DFT results

Calculations on heavily Te-doped AlN (P6₃mc) at a doping level of 6.7×10²⁰ cm⁻³ (1.39% of N replaced) (periodic array of neutral dopants, at the undoped r2SCAN lattice, site symmetry m, no spin-orbit coupling) with TASK on r2SCAN geometries (remark: not checked against measurements) yield a computed average energy of the spin-minority Te p gap state, referenced to the valence-band maximum of 0.70 eV, a computed minimum energy of the minority-spin Te p impurity band in the band gap, measured from the valence-band edge of 0.49 eV, a computed top of the minority-spin-channel Te p defect band in the gap, referenced to the VBM of 0.93 eV, an electron filling of the spin-minority Te p-derived gap level of 100 % and a Te projection of the minority-spin Te p-like in-gap band of 40 %.